Simulation summary

crystalline Mo3WC4 on a ZrO2 substrate, with 2 interfacial O atoms per nm²
functional: DFT (r2SCAN)
remark: a learned potential made the glass
work function Φ of the detached electrode: 5.280 eV
work per unit area to separate the interface without relaxation: 2.468 J/m^2

crystalline MoN on a HfSiO4 substrate, with 7 interfacial O atoms per nm²
functional: DFT (r2SCAN)
remark: a learned potential made the glass
work function Φ of the detached electrode: 5.984 eV

crystalline Pt3W on amorphous ZrO2 with 2 O/nm² between them
functional: DFT (r2SCAN)
remark: a learned potential made the glass
work function Φ of the detached electrode: 5.846 eV
work per unit area to separate the interface without relaxation: 3.187 J/m^2

crystalline OsW on a ZrO2 substrate, with 4.5 interfacial O atoms per nm²
functional: DFT (r2SCAN)
remark: a learned potential made the glass
work function Φ of the detached electrode: 5.501 eV
work per unit area to separate the interface without relaxation: 2.865 J/m^2

crystalline Mo3HfC4 on amorphous Al2O3 with 4.5 O/nm² between them
functional: DFT (r2SCAN)
remark: a learned potential made the glass
work function Φ of the detached electrode: 5.101 eV

IrOs on a ZrO2 substrate
functional: DFT (r2SCAN)
remark: a learned potential made the glass
work function Φ of the detached electrode: 4.993 eV
work per unit area to separate the interface without relaxation: 2.277 J/m^2

BiMn on a ZrO2 substrate
functional: DFT (r2SCAN)
remark: a learned potential made the glass
work function Φ of the detached electrode: 4.029 eV
work per unit area to separate the interface without relaxation: 0.312 J/m^2

crystalline MoTaC2 on a ZrO2 substrate, with 4.5 interfacial O atoms per nm²
functional: DFT (r2SCAN)
remark: a learned potential made the glass
work function Φ of the detached electrode: 5.321 eV

crystalline CdNb on a HfO2 substrate
functional: DFT (r2SCAN)
remark: a learned potential made the glass
work function Φ of the detached electrode: 3.915 eV
work per unit area to separate the interface without relaxation: 1.849 J/m^2

largely disordered Cu3Lu on amorphous ZrO2 with 7 O/nm² between them
functional: DFT (r2SCAN)
remark: a learned potential made the glass
work function Φ of the detached electrode: 4.164 eV

Fe3Y on an Al2O3 substrate
functional: DFT (r2SCAN)
remark: a learned potential made the glass
work function Φ of the detached electrode: 2.999 eV
work per unit area to separate the interface without relaxation: 2.774 J/m^2

CrSi3 on amorphous Al2O3
functional: DFT (r2SCAN)
remark: a learned potential made the glass
work function Φ of the detached electrode: 4.795 eV
work per unit area to separate the interface without relaxation: 1.344 J/m^2